DFT results

r2SCAN gives a neutral P vacancy (next to 1 Al and 3 In) in In4AlP3As2 [Cm] (30-atom cell) (remark: doubtful) a net spin moment of the cell of 0.333 μB and a largest spin moment on one atom of 0.028 μB.
PBEsol gives nitrogen incorporated on the oxygen sublattice (N_O) (site 3 of 4) in NbTaY2O8 [P2, #3] (with 12.5% nitrogen) a net spin moment of the cell of 1 μB and a largest spin moment on one atom of 0.416 μB.
PBEsol gives tungsten incorporated on the indium sublattice (W_In) in InAlO3 [R3c, #161] (1 in every 8 substituted) a net spin moment of the cell of 2.926 μB.
HSE03 predicts that neutral fluorine at an interstitial site (F_i) in ZnCdMg2O4 [P4/mmm, #123] (32-atom host supercell) (remark: doubtful) has a net spin moment of the cell of 1 μB.
PBE gives V substituting for Mo in WMoO6 [P4mm] (1 in 4) (remark: doubtful) a net spin moment of the cell of 0.107 μB and a largest spin moment on one atom of 0.007 μB.
PBEsol predicts that sulfur incorporated on the chlorine sublattice (S_Cl) in TlCl [Fm-3m, #225] (1 in every 16 substituted) (remark: doubtful) has a net spin moment of the cell of 0.245 μB and a largest spin moment on one atom of 0.071 μB.
rSCAN gives Y substituting for Sr in KSrVO4 [Pnma] (1 in 4) a net spin moment of the cell of 1 μB and a largest spin moment on one atom of 0.599 μB.
LDA predicts that a neutral In vacancy in InGa2P3 [I-4m2] (30-atom cell) (remark: doubtful: the moment doesn't fit the electron count, so bands are partly filled on this k-mesh) has a net spin moment of the cell of 0.754 μB and a largest spin moment on one atom of 0.115 μB.
PBE predicts that germanium incorporated on the gallium sublattice (Ge_Ga) (3-fold site) in Ga3Fe [P42/mnm, #136] (with 4.17% germanium) (remark: doubtful: the moment doesn't fit the electron count, so bands are partly filled on this k-mesh) has a net spin moment of the cell of 0.855 μB and a largest spin moment on one atom of 0.357 μB.
PBE gives a neutral vacant nitrogen site (Vac_N) (next to 1 Al, 1 Ga and 2 Sc) in Al3GaSc2N6 [Cm, #8] (36-atom host supercell) a net spin moment of the cell of 1 μB and a largest spin moment on one atom of 0.260 μB.
r2SCAN gives sulfur incorporated on the phosphorus sublattice (S_P) (site 1 of 3) in Al2Ga4N3P3 [P3m1, #156] (1 in every 9 substituted) (remark: doubtful) a net spin moment of the cell of 0.001 μB and a largest spin moment on one atom of 0.000 μB.
PBE+D3 gives a neutral vacant tin site (Vac_Sn) (site 1 of 2) in Sn3GeO8 [Immm, #71] (24-atom host supercell) a net spin moment of the cell of 4 μB and a largest spin moment on one atom of 0.622 μB.